{"compound": "3C-SiC", "space_group": "F-43m", "system": "Al on Si's site next to B on C's site, 3C polytype, charge -1, spin 1/2, about C3v symmetry, nucleus: Si with 3 C at 1.89 to 1.91 Å and 1 B at 1.91 Å, 1.91 Å from the atom with the most spin, mean of 3 alike", "method": "HSE06", "remark": "the isotropic part lacks core polarization", "²⁹Si a_iso [MHz]": 19.8, "²⁹Si dipolar hyperfine coupling T (A∥ = a_iso + 2T) [MHz]": -1.78}
{"compound": "Si", "system": "Se-H pair (Se_Si–H_i), charge 0, spin 1/2, about C3v symmetry, nucleus: Si with 3 Si at 2.34 to 2.35 Å and 1 Se at 2.45 Å, with the most spin, mean of 3 alike", "method": "PBEsol on HSE06 geometries", "remark": "the cell is far too small for this state; the isotropic part lacks core polarization", "²⁹Si a_iso [MHz]": -15.4, "²⁹Si dipolar hyperfine coupling T (A∥ = a_iso + 2T) [MHz]": -6.39}
{"compound": "beta-Si3N4", "space_group": "P63/m, No. 176", "system": "Mg-Si pair (Mg_Si–Si_N), charge 0, spin 1/2, on the N site with 3 Si at a mean 1.73 Å, about Cs symmetry, nucleus: Si with 3 N at 1.75 to 1.76 Å, with the most spin", "method": "HSE06", "remark": "the isotropic part lacks core polarization", "²⁹Si a_iso [MHz]": -635, "²⁹Si dipolar hyperfine coupling T (A∥ = a_iso + 2T) [MHz]": -33.7}
{"compound": "zircon-type HfSiO4", "system": "La-La pair (La_Hf–La_Hf), charge 0, spin 1, about C1 symmetry, nucleus: Si with 4 O at 1.59 to 1.65 Å, 1.65 Å from the atom with the most spin", "method": "DD-PBE0 on HSE06 geometries", "remark": "the defect's images may have set the spin's place; the isotropic part lacks core polarization", "²⁹Si a_iso [MHz]": 12.9, "²⁹Si dipolar hyperfine coupling T (A∥ = a_iso + 2T) [MHz]": -0.48}